Simulation summary

- dissociation of adsorbed CHCHCHCHC into adsorbed CCHCHCHC and an adsorbed H atom on Al-terminated γ-TiAl(110): harmonic transition-state theory on r2SCAN+rVV10//rev-vdW-DF2 (remark: the same calculation in rev-vdW-DF2 missed its lab check on barriers; the slab's lower magnetic state isn't used) log10(k1/s⁻¹), forward step, T = 200 °C 10.5, log10(k1/s⁻¹), forward step, T = 300 °C 10.9, log10(k1/s⁻¹), forward step, T = 400 °C 11.3, lg(k_rev/s⁻¹) at 300 °C, site-normalised, unit coverages 5.2
- reaction cyclo[C(CF3)CHC(CF3)OSiHO]* → SiHOC(CF3)(CHC(CF3)(O))* on Cu(111): harmonic transition-state theory on rev-vdW-DF2 (remark: this method missed its lab check on barriers) log10(k1/s⁻¹), forward step, T = 200 °C 2.6, log10(k1/s⁻¹), forward step, T = 300 °C 4.4, log10(k1/s⁻¹), forward step, T = 400 °C 5.7, log10 kr (s⁻¹) for the reverse reaction at 300 °C 12.3
- the reaction Rh(MeCp)(chd)* → Rh(cyclo[C(CH2)CHCHCHCH])(chd)* + H* on Rh(111), chd: 1,3-cyclohexadiene: harmonic transition-state theory on r2SCAN+rVV10//rev-vdW-DF2 (remark: the same calculation in rev-vdW-DF2 missed its lab check on barriers; the slab's lower magnetic state isn't used) log10(k1/s⁻¹), forward step, T = 200 °C 10.7, log10(k1/s⁻¹), forward step, T = 300 °C 11.1, log10(k1/s⁻¹), forward step, T = 400 °C 11.4, lg(k_rev/s⁻¹) at 300 °C, site-normalised, unit coverages -10.4, base-10 logarithm of the reactive sticking coefficient at 300 °C 0.0
- reaction Al(CH3)(Cp)* → Al(Cp)* + CH3* on Al-terminated Al3Ta(110): harmonic transition-state theory on RPBE//rev-vdW-DF2 log10(k1/s⁻¹), forward step, T = 200 °C 7.9, log10(k1/s⁻¹), forward step, T = 300 °C 8.8, log10(k1/s⁻¹), forward step, T = 400 °C 9.4, lg(k_rev/s⁻¹) at 300 °C, site-normalised, unit coverages 8.7
- CH2CHCHC* dissociation into CHCHCHC* and H* on the Si-terminated C49-TiSi2(021) surface (a < c < b): harmonic transition-state theory on optB88-vdW//rev-vdW-DF2 (remark: the same calculation in rev-vdW-DF2 missed its lab check on barriers) log10(k1/s⁻¹), forward step, T = 200 °C 4.4, log10(k1/s⁻¹), forward step, T = 300 °C 6.0, log10(k1/s⁻¹), forward step, T = 400 °C 7.1, lg(k_rev/s⁻¹) at 300 °C, site-normalised, unit coverages 6.0
- step in which adsorbed MoO(CH3)Cl2 and adsorbed H react to give adsorbed MoOCl2 and adsorbed CH4 on Mo(110): harmonic transition-state theory on optB88-vdW//rev-vdW-DF2 (remark: the same calculation in rev-vdW-DF2 missed its lab check on barriers; a bond is so stretched that an adsorbate may be little more than its pieces; a lower path, on which other bonds change too, may exist; the barrier may be far too high, as the path may not begin at the reactant's lowest pose; further bonds break past the saddle) log10 of the forward reaction rate per site in s⁻¹ at unit coverages and 200 °C -4.0, log10 of the forward reaction rate per site in s⁻¹ at unit coverages and 300 °C -1.0, log10 of the forward reaction rate per site in s⁻¹ at unit coverages and 400 °C 1.1
- cleavage of hydrogen from surface-bound CH3C(CH2)CH3, with CH3C(CH)CH3 and H both staying adsorbed, on TaSi2(10-12) terminated by silicon: harmonic transition-state theory on RPBE//rev-vdW-DF2 (remark: the reactant is unbound in this method, so this means little) log10(k1/s⁻¹), forward step, T = 200 °C 6.4, log10(k1/s⁻¹), forward step, T = 300 °C 7.6, log10(k1/s⁻¹), forward step, T = 400 °C 8.5
- elementary step CHCCHCO* + * → CCCHCO* + H* on Ru(10-11): harmonic transition-state theory on r2SCAN+rVV10//rev-vdW-DF2 (remark: the same calculation in rev-vdW-DF2 missed its lab check on barriers) log10(k1/s⁻¹), forward step, T = 200 °C 3.8, log10(k1/s⁻¹), forward step, T = 300 °C 5.5, log10(k1/s⁻¹), forward step, T = 400 °C 6.7, lg(k_rev/s⁻¹) at 300 °C, site-normalised, unit coverages 5.3, base-10 logarithm of the reactive sticking coefficient at 300 °C 0.0
- reaction Ni(tmeda)Cl2* + H* → Ni(tmeda)Cl* + HCl* on Si-terminated NiSi2(111), tmeda: tetramethylethylenediamine: harmonic transition-state theory on r2SCAN+rVV10//rev-vdW-DF2 (remark: the same calculation in rev-vdW-DF2 missed its lab check on barriers; a lower path, on which other bonds change too, may exist; only an estimate, as no saddle converged; further bonds break past the saddle) log10 of the forward reaction rate per site in s⁻¹ at unit coverages and 200 °C 1.8, log10 of the forward reaction rate per site in s⁻¹ at unit coverages and 300 °C 3.9, log10 of the forward reaction rate per site in s⁻¹ at unit coverages and 400 °C 5.4, lg(k_rev/s⁻¹) at 300 °C, site-normalised, unit coverages 3.0
- Al(N(CH3)2)2Br* decomposition to Al(N(CH3)2)Br* and N(CH3)2* on the Al-terminated (110) surface of Al3Ti: harmonic transition-state theory on optB88-vdW//rev-vdW-DF2 (remark: the same calculation in rev-vdW-DF2 missed its lab check on barriers) log10(k1/s⁻¹), forward step, T = 200 °C 4.4, log10(k1/s⁻¹), forward step, T = 300 °C 5.9, log10(k1/s⁻¹), forward step, T = 400 °C 7.0, lg(k_rev/s⁻¹) at 300 °C, site-normalised, unit coverages 5.4, base-10 logarithm of the reactive sticking coefficient at 300 °C 0.0
- the reaction Co(CH2CHCH2)(CO)* → Co(CO)* + CH2CHCH2* on Al/Co-terminated CoAl(110): harmonic transition-state theory on r2SCAN+rVV10//rev-vdW-DF2 (remark: the same calculation in rev-vdW-DF2 missed its lab check on barriers; a structure isn't fully relaxed; the energy of spin polarization is rev-vdW-DF2's; may be too high, as its change with spin is borrowed; the slab's lower magnetic state isn't used) log10(k1/s⁻¹), forward step, T = 200 °C 2.1, log10(k1/s⁻¹), forward step, T = 300 °C 4.3, log10(k1/s⁻¹), forward step, T = 400 °C 5.7
- *MoF5 + *H → *MoF4 + *HF on MoSi2(10-11) (hexagonal, Si-terminated): harmonic transition-state theory on RPBE//rev-vdW-DF2 (remark: the surface itself rearranges) log10 of the forward reaction rate per site in s⁻¹ at unit coverages and 200 °C -2.4, log10 of the forward reaction rate per site in s⁻¹ at unit coverages and 300 °C 0.4, log10 of the forward reaction rate per site in s⁻¹ at unit coverages and 400 °C 2.5, lg(k_rev/s⁻¹) at 300 °C, site-normalised, unit coverages 4.7
- the reaction SiHF* → SiF* + H* on Ru/Si-terminated CsCl-type RuSi(110): harmonic transition-state theory on RPBE//rev-vdW-DF2 log10(k1/s⁻¹), forward step, T = 200 °C 6.1, log10(k1/s⁻¹), forward step, T = 300 °C 7.4, log10(k1/s⁻¹), forward step, T = 400 °C 8.3, lg(k_rev/s⁻¹) at 300 °C, site-normalised, unit coverages 7.2
- reaction CH* → C* + H* on Ni/Si-terminated NiSi(010) (axes b < a < c): harmonic transition-state theory on rev-vdW-DF2 (remark: this method missed its lab check on barriers) log10(k1/s⁻¹), forward step, T = 200 °C 3.9, log10(k1/s⁻¹), forward step, T = 300 °C 5.5, log10(k1/s⁻¹), forward step, T = 400 °C 6.7, lg(k_rev/s⁻¹) at 300 °C, site-normalised, unit coverages 9.0
- reaction SiH* → H* + Si* on Si-terminated ZrSi2(021) (axes c < a < b): harmonic transition-state theory on rev-vdW-DF2 (remark: this method missed its lab check on barriers) log10(k1/s⁻¹), forward step, T = 200 °C 8.5, log10(k1/s⁻¹), forward step, T = 300 °C 9.3, log10(k1/s⁻¹), forward step, T = 400 °C 9.8, lg(k_rev/s⁻¹) at 300 °C, site-normalised, unit coverages 7.2
- the reaction Ni(tmeda)Cl2* + Al(N(CH3)2)2* → Ni(tmeda)Cl* + Al(N(CH3)2)2Cl* on Al/Ni-terminated NiAl(110), tmeda: tetramethylethylenediamine: harmonic transition-state theory on r2SCAN+rVV10//rev-vdW-DF2 (remark: the same calculation in rev-vdW-DF2 missed its lab check on barriers; no saddle was found on the path) log10 of the forward reaction rate per site in s⁻¹ at unit coverages and 200 °C 10.0, log10 of the forward reaction rate per site in s⁻¹ at unit coverages and 300 °C 10.7, log10 of the forward reaction rate per site in s⁻¹ at unit coverages and 400 °C 11.2, lg(k_rev/s⁻¹) at 300 °C, site-normalised, unit coverages 0.4